Calculated properties

formula	space group	method	formation energy [eV/atom]
orthorhombic Ba$_2$ZnF$_6$	Cmce	HSE06 hybrid DFT	-3.52